Relaxed structures from a DFT study of Ar on Au's site at the 1/2⟨110⟩ 60° dislocation in Au (Fm-3m)

They can include metastable forms and reference structures, such as a clean host or a free molecule. Learned potentials proposed many of the starting structures, and made any amorphous part.

The defect in the dipole's cell (ArAu629), relaxed in PBEsol with the first 429 atoms held:
630
Lattice="43.9403 0 -0.7218 1.2405 28.2963 0.7132 0 0 8.6613" pbc="T T T"
Au 20.598 1.246 -0.286
Au 27.482 3.318 -0.309
Au 32.586 3.256 -0.284
Au 22.343 3.484 -0.265
Au 42.462 10.467 -0.264
Au 44.093 12.923 -0.321
Au 37.706 3.279 -0.156
Au 29.203 5.614 -0.243
Au 34.266 5.583 -0.192
Au 24.117 5.735 -0.234
Au 30.933 7.942 -0.177
Au 25.957 8.037 -0.189
Au 40.888 8.031 -0.162
Au 41.219 1.049 -0.068
Au 39.33 5.637 -0.109
Au 35.922 7.942 -0.146
Au 42.842 3.41 -0.025
Au 21.354 15.452 0.074
Au 19.93 20.302 0.224
Au 3.418 10.666 0.269
Au 1.867 8.208 0.388
Au 1.799 15.387 0.369
Au 20.11 27.293 0.397
Au 0.494 5.775 0.713
Au 44.384 24.811 0.692
Au 2.457 1.239 0.805
Au 4.097 3.591 0.917
Au 23.183 1.144 1.118
Au 7.662 1.351 1.085
Au 30.035 3.273 1.136
Au 18.012 1.334 1.193
Au 12.848 1.4 1.218
Au 35.143 3.259 1.212
Au 24.919 3.391 1.15
Au 19.751 3.582 1.217
Au 31.735 5.588 1.218
Au 26.666 5.664 1.198
Au 21.545 5.822 1.233
Au 5.761 5.899 1.224
Au 43.357 8.107 1.224
Au 40.011 10.398 1.245
Au 41.647 12.837 1.196
Au 43.294 15.285 1.17
Au 38.634 0.983 1.28
Au 9.334 3.659 1.262
Au 14.542 3.7 1.284
Au 36.798 5.597 1.295
Au 16.305 5.97 1.303
Au 33.429 7.931 1.283
Au 28.44 7.978 1.257
Au 38.409 7.977 1.301
Au 23.492 8.119 1.263
Au 18.646 8.322 1.307
Au 25.274 10.454 1.323
Au 43.805 1.14 1.448
Au 40.27 3.332 1.357
Au 41.872 5.698 1.374
Au 11.007 5.981 1.366
Au 9.122 8.33 1.445
Au 13.89 8.419 1.369
Au 20.42 10.669 1.357
Au 15.572 10.831 1.417
Au 22.11 13.006 1.426
Au 10.721 10.801 1.496
Au 12.356 13.234 1.533
Au 17.24 13.196 1.471
Au 18.917 15.545 1.533
Au 4.005 22.616 1.545
Au 2.067 27.171 1.468
Au 5.866 10.718 1.619
Au 7.485 13.149 1.627
Au 9.132 15.587 1.625
Au 14.023 15.634 1.564
Au 20.619 17.889 1.6
Au 10.79 18.008 1.618
Au 15.715 18.008 1.606
Au 7.477 20.34 1.625
Au 12.456 20.394 1.639
Au 9.081 22.722 1.625
Au 5.604 24.982 1.56
Au 7.237 27.334 1.633
Au 4.296 8.295 1.67
Au 4.246 15.476 1.737
Au 5.88 17.917 1.686
Au 2.531 20.204 1.712
Au 17.445 20.357 1.665
Au 14.144 22.739 1.703
Au 19.211 22.674 1.725
Au 10.732 25.063 1.705
Au 0.971 10.565 1.813
Au 2.598 13.026 1.765
Au 0.98 17.745 1.847
Au 20.953 24.951 1.775
Au 15.841 25.058 1.786
Au 22.688 27.201 1.808
Au 12.407 27.382 1.825
Au 17.54 27.356 1.858
Au 43.414 27.073 2.108
Au 1.488 3.501 2.22
Au 3.093 5.848 2.314
Au 5.052 1.319 2.366
Au 20.598 1.246 2.601
Au 10.262 1.38 2.627
Au 27.482 3.318 2.578
Au 32.586 3.256 2.603
Au 22.343 3.484 2.622
Au 6.723 3.623 2.591
Au 29.203 5.614 2.644
Au 42.462 10.467 2.623
Au 44.093 12.923 2.566
Au 44.024 20.101 2.555
Au 15.429 1.388 2.66
Au 37.706 3.279 2.731
Au 11.938 3.695 2.737
Au 17.148 3.66 2.698
Au 34.266 5.583 2.695
Au 24.117 5.735 2.653
Au 18.942 5.908 2.709
Au 30.933 7.942 2.711
Au 35.922 7.942 2.741
Au 25.957 8.037 2.698
Au 40.888 8.031 2.725
Au 21.054 8.219 2.725
Au 41.219 1.049 2.819
Au 39.33 5.637 2.779
Au 8.383 5.939 2.796
Au 13.651 5.997 2.784
Au 11.514 8.386 2.846
Au 16.263 8.397 2.781
Au 22.843 10.556 2.78
Au 17.998 10.77 2.828
Au 42.842 3.41 2.863
Au 13.146 10.839 2.897
Au 19.678 13.114 2.891
Au 14.798 13.238 2.943
Au 1.439 22.538 2.922
Au 3.031 24.902 2.941
Au 6.713 8.3 2.967
Au 8.297 10.752 2.992
Au 9.92 13.196 3.019
Au 21.354 15.452 2.961
Au 11.576 15.624 3.033
Au 16.472 15.608 2.99
Au 18.173 17.963 3.049
Au 6.548 22.679 3.028
Au 4.653 27.264 2.984
Au 5.044 13.1 3.134
Au 6.69 15.538 3.118
Au 8.333 17.971 3.086
Au 13.252 18.023 3.052
Au 4.998 20.283 3.091
Au 19.93 20.302 3.111
Au 9.963 20.378 3.069
Au 14.952 20.387 3.098
Au 11.613 22.74 3.112
Au 8.168 25.039 3.072
Au 3.418 10.666 3.156
Au 3.428 17.845 3.199
Au 16.676 22.719 3.165
Au 18.393 25.019 3.232
Au 13.289 25.069 3.204
Au 9.827 27.364 3.191
Au 1.867 8.208 3.275
Au 1.799 15.387 3.256
Au 20.11 27.293 3.284
Au 14.975 27.384 3.3
Au 0.494 5.775 3.6
Au 44.384 24.811 3.579
Au 2.457 1.239 3.692
Au 4.097 3.591 3.804
Au 23.183 1.144 4.005
Au 7.662 1.351 3.972
Au 30.035 3.273 4.023
Au 24.919 3.391 4.037
Au 18.012 1.334 4.08
Au 12.848 1.4 4.105
Au 35.143 3.259 4.099
Au 19.751 3.582 4.104
Au 9.334 3.659 4.149
Au 31.735 5.588 4.105
Au 26.666 5.664 4.085
Au 21.545 5.822 4.12
Au 5.761 5.899 4.111
Au 28.44 7.978 4.144
Au 43.357 8.107 4.111
Au 40.011 10.398 4.132
Au 41.647 12.837 4.083
Au 43.294 15.285 4.057
Au 38.634 0.983 4.167
Au 40.27 3.332 4.244
Au 14.542 3.7 4.171
Au 36.798 5.597 4.182
Au 16.305 5.97 4.191
Au 33.429 7.931 4.17
Au 38.409 7.977 4.188
Au 23.492 8.119 4.15
Au 18.646 8.322 4.194
Au 25.274 10.454 4.21
Au 20.42 10.669 4.245
Au 43.805 1.14 4.335
Au 41.872 5.698 4.261
Au 11.007 5.981 4.253
Au 9.122 8.33 4.332
Au 13.89 8.419 4.257
Au 15.572 10.831 4.304
Au 22.11 13.006 4.313
Au 10.721 10.801 4.383
Au 12.356 13.234 4.42
Au 17.24 13.196 4.358
Au 18.917 15.545 4.42
Au 4.005 22.616 4.433
Au 5.604 24.982 4.447
Au 2.067 27.171 4.355
Au 5.866 10.718 4.506
Au 7.485 13.149 4.514
Au 9.132 15.587 4.512
Au 14.023 15.634 4.451
Au 20.619 17.889 4.487
Au 10.79 18.008 4.505
Au 15.715 18.008 4.493
Au 7.477 20.34 4.512
Au 12.456 20.394 4.526
Au 9.081 22.722 4.512
Au 7.237 27.334 4.52
Au 4.296 8.295 4.557
Au 4.246 15.476 4.624
Au 5.88 17.917 4.573
Au 2.531 20.204 4.599
Au 17.445 20.357 4.552
Au 14.144 22.739 4.59
Au 19.211 22.674 4.612
Au 10.732 25.063 4.592
Au 0.971 10.565 4.7
Au 2.598 13.026 4.652
Au 0.98 17.745 4.734
Au 20.953 24.951 4.662
Au 15.841 25.058 4.673
Au 22.688 27.201 4.695
Au 12.407 27.382 4.712
Au 17.54 27.356 4.746
Au 43.414 27.073 4.996
Au 1.488 3.501 5.107
Au 3.093 5.848 5.201
Au 5.052 1.319 5.253
Au 44.024 20.101 5.442
Au 20.598 1.246 5.488
Au 10.262 1.38 5.514
Au 15.429 1.388 5.547
Au 27.482 3.318 5.465
Au 32.586 3.256 5.49
Au 22.343 3.484 5.51
Au 6.723 3.623 5.478
Au 29.203 5.614 5.531
Au 24.117 5.735 5.54
Au 42.462 10.467 5.51
Au 44.093 12.923 5.453
Au 37.706 3.279 5.618
Au 11.938 3.695 5.624
Au 17.148 3.66 5.586
Au 34.266 5.583 5.582
Au 18.942 5.908 5.596
Au 30.933 7.942 5.598
Au 35.922 7.942 5.628
Au 25.957 8.037 5.586
Au 40.888 8.031 5.612
Au 21.054 8.219 5.612
Au 41.219 1.049 5.706
Au 39.33 5.637 5.666
Au 8.383 5.94 5.683
Au 13.651 5.997 5.671
Au 11.514 8.386 5.733
Au 16.263 8.397 5.668
Au 22.843 10.556 5.667
Au 17.998 10.77 5.715
Au 42.842 3.41 5.75
Au 13.145 10.839 5.784
Au 19.678 13.114 5.778
Au 14.798 13.238 5.83
Au 21.354 15.452 5.848
Au 1.439 22.538 5.809
Au 3.031 24.902 5.828
Au 6.713 8.3 5.855
Au 8.297 10.752 5.879
Au 9.92 13.196 5.906
Au 11.576 15.624 5.92
Au 16.472 15.608 5.877
Au 13.252 18.023 5.939
Au 18.173 17.963 5.936
Au 6.548 22.679 5.916
Au 4.653 27.264 5.871
Au 3.418 10.666 6.043
Au 5.044 13.1 6.021
Au 6.69 15.538 6.005
Au 8.333 17.971 5.973
Au 4.998 20.283 5.978
Au 19.93 20.302 5.998
Au 9.963 20.378 5.956
Au 14.952 20.387 5.985
Au 11.613 22.74 5.999
Au 8.168 25.039 5.959
Au 1.799 15.387 6.143
Au 3.428 17.845 6.086
Au 16.676 22.719 6.052
Au 18.393 25.019 6.119
Au 13.289 25.069 6.091
Au 9.827 27.364 6.078
Au 1.867 8.208 6.162
Au 20.11 27.293 6.171
Au 14.975 27.384 6.187
Au 0.494 5.775 6.487
Au 44.384 24.811 6.466
Au 2.457 1.239 6.579
Au 4.097 3.591 6.692
Au 23.183 1.144 6.893
Au 7.662 1.351 6.859
Au 30.035 3.273 6.91
Au 24.919 3.391 6.925
Au 43.294 15.285 6.944
Au 18.012 1.334 6.968
Au 12.848 1.4 6.992
Au 35.143 3.259 6.987
Au 19.751 3.582 6.991
Au 9.334 3.659 7.037
Au 31.735 5.588 6.992
Au 26.666 5.664 6.973
Au 21.545 5.822 7.007
Au 5.761 5.899 6.998
Au 28.44 7.978 7.031
Au 23.492 8.119 7.038
Au 43.357 8.107 6.999
Au 40.011 10.398 7.019
Au 41.647 12.837 6.971
Au 38.634 0.983 7.053
Au 40.27 3.332 7.131
Au 14.542 3.7 7.058
Au 36.798 5.597 7.069
Au 41.872 5.698 7.149
Au 11.007 5.981 7.14
Au 16.305 5.97 7.078
Au 33.429 7.931 7.057
Au 38.409 7.977 7.075
Au 18.646 8.322 7.081
Au 13.89 8.419 7.144
Au 25.274 10.454 7.098
Au 20.42 10.669 7.131
Au 43.805 1.14 7.223
Au 9.122 8.33 7.219
Au 15.572 10.831 7.191
Au 22.11 13.006 7.2
Au 17.24 13.196 7.245
Au 2.067 27.171 7.242
Au 10.721 10.801 7.27
Au 12.356 13.234 7.307
Au 18.917 15.545 7.307
Au 14.023 15.634 7.338
Au 4.005 22.616 7.32
Au 5.604 24.982 7.334
Au 4.296 8.295 7.444
Au 5.866 10.718 7.393
Au 7.485 13.149 7.402
Au 9.132 15.587 7.399
Au 20.619 17.889 7.374
Au 10.79 18.008 7.392
Au 15.715 18.008 7.38
Au 7.477 20.34 7.399
Au 12.456 20.394 7.413
Au 17.445 20.357 7.439
Au 9.081 22.722 7.399
Au 7.237 27.334 7.407
Au 2.598 13.026 7.539
Au 4.246 15.476 7.511
Au 5.88 17.917 7.461
Au 2.531 20.204 7.486
Au 14.144 22.739 7.477
Au 19.211 22.674 7.499
Au 20.953 24.951 7.549
Au 10.732 25.063 7.479
Au 0.971 10.565 7.586
Au 0.98 17.745 7.621
Au 15.841 25.058 7.56
Au 22.688 27.201 7.582
Au 12.407 27.382 7.599
Au 17.54 27.356 7.633
Au 43.414 27.073 7.883
Au 1.488 3.502 7.994
Au 5.052 1.319 8.14
Au 3.093 5.848 8.088
Au 44.024 20.101 8.33
Au 10.262 1.38 8.401
Au 15.429 1.388 8.434
Au 6.723 3.623 8.365
Au 11.938 3.695 8.511
Au 17.148 3.66 8.472
Au 18.942 5.908 8.483
Au 21.054 8.219 8.499
Au 8.383 5.939 8.569
Au 13.651 5.997 8.558
Au 11.514 8.386 8.62
Au 16.263 8.397 8.555
Au 22.843 10.556 8.554
Au 17.998 10.77 8.602
Au 6.713 8.3 8.741
Au 13.146 10.839 8.671
Au 19.678 13.114 8.665
Au 14.798 13.238 8.717
Au 1.439 22.538 8.695
Au 3.031 24.902 8.715
Au 8.297 10.752 8.766
Au 9.92 13.196 8.793
Au 11.576 15.624 8.807
Au 16.472 15.608 8.764
Au 13.252 18.023 8.826
Au 18.173 17.963 8.823
Au 9.963 20.378 8.843
Au 6.548 22.679 8.802
Au 8.168 25.039 8.846
Au 4.653 27.264 8.757
Au 5.044 13.1 8.908
Au 6.69 15.538 8.892
Au 8.333 17.971 8.86
Au 4.998 20.283 8.865
Au 14.952 20.387 8.872
Au 11.613 22.74 8.886
Au 16.676 22.719 8.939
Au 3.428 17.845 8.973
Au 18.393 25.019 9.006
Au 13.289 25.069 8.977
Au 9.827 27.364 8.965
Au 14.975 27.384 9.074
Au 30.899 0.948 -0.379
Au 25.757 1.051 -0.358
Au 36.05 0.96 -0.276
Au 37.559 10.346 -0.158
Au 39.204 12.778 -0.186
Au 40.849 15.213 -0.202
Au 42.473 17.644 -0.22
Au 32.637 10.3 -0.129
Au 27.719 10.371 -0.125
Au 29.42 12.719 -0.064
Au 34.317 12.69 -0.108
Au 35.973 15.119 -0.096
Au 37.592 17.562 -0.07
Au 24.54 12.893 -0.036
Au 31.093 15.078 -0.017
Au 26.216 15.225 0.033
Au 32.753 17.437 0.04
Au 39.196 20.018 -0.045
Au 27.894 17.56 0.091
Au 23.05 17.786 0.142
Au 34.454 19.882 0.127
Au 37.481 22.374 0.107
Au 29.548 19.923 0.183
Au 24.814 20.125 0.201
Au 26.928 22.431 0.223
Au 32.247 22.474 0.247
Au 28.713 24.682 0.231
Au 33.981 24.662 0.178
Au 21.758 22.611 0.272
Au 39.149 24.693 0.31
Au 23.528 24.862 0.304
Au 30.433 26.964 0.258
Au 35.629 26.953 0.288
Au 25.269 27.098 0.325
Au 40.819 26.998 0.541
Au 42.777 22.471 0.577
Au 33.471 0.944 1.094
Au 28.325 0.991 1.06
Au 30.175 10.321 1.318
Au 35.102 10.306 1.304
Au 36.763 12.727 1.303
Au 38.41 15.165 1.301
Au 40.026 17.596 1.31
Au 41.607 20.022 1.266
Au 31.866 12.685 1.363
Au 26.977 12.795 1.392
Au 33.542 15.042 1.405
Au 35.18 17.48 1.437
Au 28.658 15.147 1.453
Au 23.785 15.338 1.498
Au 30.336 17.526 1.491
Au 36.833 19.98 1.494
Au 34.873 22.336 1.547
Au 25.475 17.667 1.564
Au 32.003 19.938 1.569
Au 27.186 20.017 1.647
Au 29.586 22.37 1.611
Au 36.545 24.662 1.648
Au 22.381 20.226 1.657
Au 40.114 22.423 1.667
Au 24.327 22.526 1.696
Au 31.296 24.701 1.672
Au 26.117 24.762 1.709
Au 33.034 26.935 1.702
Au 27.849 27.012 1.735
Au 38.212 26.969 1.825
Au 41.776 24.727 1.983
Au 30.902 0.948 2.508
Au 25.757 1.051 2.53
Au 36.048 0.958 2.611
Au 37.559 10.343 2.729
Au 39.204 12.776 2.7
Au 40.848 15.214 2.686
Au 42.473 17.645 2.666
Au 32.636 10.299 2.76
Au 27.718 10.374 2.761
Au 29.419 12.73 2.821
Au 34.323 12.666 2.784
Au 35.981 15.104 2.799
Au 37.604 17.554 2.823
Au 39.227 20.022 2.846
Au 24.541 12.892 2.85
Au 31.092 15.107 2.869
Au 26.219 15.225 2.918
Au 32.751 17.486 2.907
Au 27.908 17.565 2.978
Au 23.05 17.784 3.029
Au 34.402 19.926 2.952
Au 29.61 19.953 3.037
Au 32.207 22.36 3.036
Au 37.488 22.385 2.997
Au 24.787 20.123 3.091
Au 26.945 22.442 3.105
Au 33.94 24.637 3.072
Au 28.709 24.675 3.118
Au 21.757 22.609 3.16
Au 39.155 24.697 3.198
Au 23.527 24.861 3.191
Au 35.618 26.944 3.177
Au 30.416 26.989 3.151
Au 25.269 27.097 3.213
Au 40.823 27 3.428
Au 42.778 22.471 3.465
Au 33.47 0.944 3.98
Au 28.326 0.988 3.955
Au 30.174 10.324 4.204
Au 35.102 10.304 4.198
Au 31.865 12.691 4.247
Au 36.765 12.724 4.193
Au 38.411 15.163 4.193
Au 40.029 17.596 4.201
Au 41.611 20.022 4.165
Au 26.977 12.793 4.277
Au 28.656 15.145 4.337
Au 33.541 15.058 4.265
Au 35.178 17.496 4.307
Au 36.835 19.979 4.332
Au 23.785 15.337 4.384
Au 30.332 17.523 4.401
Au 32.011 19.924 4.423
Au 34.875 22.341 4.438
Au 25.473 17.666 4.45
Au 27.183 20.014 4.486
Au 29.589 22.366 4.534
Au 31.29 24.707 4.512
Au 36.551 24.662 4.533
Au 22.381 20.225 4.553
Au 40.11 22.419 4.554
Au 24.328 22.525 4.581
Au 26.117 24.761 4.598
Au 33.033 26.936 4.591
Au 27.849 27.01 4.623
Au 38.217 26.969 4.71
Au 41.773 24.726 4.871
Au 30.899 0.949 5.394
Au 25.757 1.05 5.417
Au 36.05 0.96 5.498
Au 32.637 10.301 5.646
Au 37.56 10.344 5.618
Au 27.719 10.372 5.647
Au 39.204 12.777 5.588
Au 40.849 15.213 5.574
Au 42.474 17.643 5.554
Au 29.419 12.724 5.706
Au 34.317 12.691 5.67
Au 24.54 12.891 5.736
Au 35.973 15.119 5.687
Au 37.593 17.563 5.715
Au 39.198 20.022 5.742
Au 31.092 15.087 5.753
Au 26.215 15.221 5.805
Au 32.753 17.453 5.778
Au 34.459 19.893 5.778
Au 32.264 22.479 5.823
Au 27.89 17.552 5.868
Au 23.049 17.786 5.916
Au 29.547 19.903 5.89
Au 37.48 22.376 5.888
Au 24.813 20.125 5.979
Au 26.928 22.431 5.988
Au 21.759 22.61 6.047
Au 28.712 24.68 6.007
Au 33.985 24.665 5.97
Au 30.432 26.963 6.047
Au 39.151 24.693 6.084
Au 23.527 24.862 6.078
Au 35.631 26.953 6.067
Au 25.268 27.097 6.1
Au 40.821 26.998 6.316
Au 42.775 22.47 6.351
Au 28.326 0.987 6.838
Au 33.466 0.944 6.867
Au 41.605 20.022 7.046
Au 30.175 10.322 7.09
Au 35.101 10.311 7.082
Au 31.867 12.69 7.134
Au 36.763 12.729 7.078
Au 38.409 15.166 7.077
Au 40.027 17.597 7.086
Au 26.971 12.78 7.165
Au 28.641 15.109 7.227
Au 33.536 15.078 7.164
Au 35.151 17.529 7.205
Au 36.788 19.99 7.248
Au 23.785 15.338 7.272
Au 30.314 17.471 7.279
Au 25.471 17.671 7.338
Ar 32.007 20.059 7.322
Au 34.795 22.295 7.329
Au 27.21 20.021 7.396
Au 22.385 20.226 7.436
Au 29.556 22.352 7.399
Au 40.11 22.419 7.442
Au 31.311 24.642 7.416
Au 36.55 24.648 7.421
Au 24.329 22.525 7.469
Au 26.119 24.759 7.484
Au 33.019 26.932 7.477
Au 27.85 27.009 7.509
Au 38.218 26.969 7.598
Au 41.772 24.725 7.758
